First-principles data

[r2SCAN] Sr3Sn4 [Cmcm]: net spin moment = 0.00 μB per atom
[r2SCAN] M-yttrium orthotantalate: net spin moment = 0.00 μB per atom
[PBE0] TlCl [Pm-3m]: net spin moment = 0.00 μB per atom
[HSE06] KNbO2(SeO4)·H2O [P21/c, No. 14]: net spin moment = 0.00 μB per atom
[r2SCAN] HfTaB4 [P6/mmm, No. 191]: net spin moment = 0.00 μB per atom
[r2SCAN+rVV10] YSi3 [I4/mmm]: net spin moment = 0.00 μB per atom
[r2SCAN] CdP4 [P21/c]: net spin moment = 0.00 μB per atom
[r2SCAN] Y4MnSe7 [Cm]: net spin moment = 0.00 μB per atom
[optB86b-vdW] In3Se4 [R-3m]: net spin moment = 0.00 μB per atom
[HSE06] Ba2MgTeO6 [Fm-3m, No. 225]: net spin moment = 0.00 μB per atom
[r2SCAN] Ca4Ni3C5 [C2/m, No. 12]: net spin moment = 0.00 μB per atom
[PBEsol] Zr3Co4Ge2Si2 [Immm, No. 71]: net spin moment = 0.00 μB per atom
[HSE06] CaGeN2 [I-42d]: net spin moment = 0.00 μB per atom
[r2SCAN] SnTa2Se4 [Imm2]: net spin moment = 0.00 μB per atom
[r2SCAN] BiTiO4 [P-1]: net spin moment = 0.00 μB per atom
[r2SCAN+rVV10] K2Ti4O9 (potassium tetratitanate) [C2/m, No. 12]: net spin moment = 0.00 μB per atom
[r2SCAN+U] GeV3O9 [P4212]: net spin moment = 0.00 μB per atom
[vdW-DF3-opt2] Ge2Te3 [P-31m, No. 162]: net spin moment = 0.00 μB per atom
[r2SCAN0] ordered Sr0.8Ca0.2O [C2/m, No. 12]: net spin moment = 0.00 μB per atom
[r2SCAN] Ir2Ag [P-3m1, No. 164]: net spin moment = 0.00 μB per atom
[HSE06] AgMgGaTe3 [Cc, No. 9]: net spin moment = 0.00 μB per atom
[r2SCAN] beta-Zn2P2O7 [C2/m]: net spin moment = 0.00 μB per atom
[r2SCAN] Ba3Ga3Si [Imm2, No. 44] (remark: the magnetic order is undecided): net spin moment = 0.09 μB per atom
[r2SCAN] Ba3Sc4O9 [R-3c, No. 167]: net spin moment = 0.00 μB per atom